film of tetragonal ZrO2(100) on fergusonite PrNbO4(010) / r2SCAN+rVV10 / work of separation: 1.62 J/m² / shortest distance across: 2.21 Å / interface dipole: -0.215 eV
film of cubic Co2MnSi(110) on cubic ZnSe(110) / r2SCAN+rVV10 (remark: this method failed a lab check: work of separation) / work of separation: 1.64 J/m²